DFT results

- In4Ga3AlP8 (P-4m2): PET-OMat-S (machine-learned potential) elastic tensor component C44 48.73 GPa, isotropic Poisson ratio (VRH) 0.268, estimated Vickers hardness (empirical correlation) 5.645 GPa, polycrystalline P-wave velocity 5.324 km/s, transverse acoustic velocity v_T in polycrystalline form 2.997 km/s, θ_D from elastic constants 346.5 K
- Hf₂ZrSSe₅ (P3m1): HSE06+D3(BJ) minimum optical phonon frequency ω_min at the Γ point (imaginary modes negative) 23.59 cm-1
- CsMgSbBr6 (P312), at 3 GPa: DFT (PBEsol) atomic volume 32.1 Å3/atom
- ZB gallium arsenide, +3.6% uniaxial strain along [111]: N12-SX calculated band gap 1.09 eV [experiment: unstrained GaAs (zincblende, F-43m): band gap = 1.4 eV]
- Zn₃Ge₃P₃SbAs₂ (Cm): DFT (PBEsol) DOS within ~0.4 eV of E_F 0.089 states/eV per atom, maximum zone-centre vibrational frequency of the computational cell 372.4 cm-1, enthalpy of mixing ΔH_mix from the R3m end members ZnGePAs and ZnGePSb 0.046 meV per atom
- Sr₆As₃I₂Cl (C2/m): MACE-MPA-0 (machine-learned potential) transverse acoustic velocity v_T in polycrystalline form 1.993 km/s, θ_D from elastic constants 201.1 K
- AlBP₂ (P4̄m2): hybrid DFT (HSE06) calculated band gap 1.29 eV
- Au₃Mo (R3̄m), on the lattice of MoPd3: EAM (force field) minimum optical phonon frequency ω_min at the Γ point (imaginary modes negative) 44.85 cm-1